crystal  case  method  remark  decimal log of the ratio of uptake rates on TiN(100) and on Si3N4 at 350 °C
pristine TiN(100) compared to amorphous Si3N4 bearing NH2 (4.3 nm⁻²) and NH (4.3 nm⁻²)  initial uptake of bis(ethylcyclopentadienyl)ruthenium after the inhibitor 3-hexyne (100 Pa; a layer with a one-molecule gap in each cell wherever it stays), partial pressure of the precursor: 10 Pa  transition-state theory on rev-vdW-DF2//r2SCAN+rVV10 (no better than guessing on published processes)  this method missed its lab check on sticking probabilities; first steps on ideal surfaces, not a film's selectivity; one patch of a glass that a learned potential made; the slab has a lower form; this approach missed its lab check on selectivity; uptake on Si3N4 is rough; uptake on TiN(100) is rough  5.8